DFT results

formula & space group & functional & bulk elastic modulus [GPa] \\
\hline
AlGa3N3Sb & Amm2 & DFT-PBEsol & 106 \\